| crystal | space group | method | calculated smallest direct gap [eV] |
|---|---|---|---|
| Na2HgS2 | I4/mmm, No. 139 | DFT-PBEsol | 1.801 |